LAK on r2SCAN geometries predicts that a Ga atom (bonded to 4 O at 1.82 to 1.88 Å) (the higher in coupling of 2 such) in low-density amorphous structure of InGaZnO4 at 5.53 grams per cubic centimetre (pristine, quenched model 1) (remark: such values missed their lab check; a learned potential made the glass) has a ⁷¹Ga NMR quadrupolar coupling parameter C_Q of 16.8 MHz.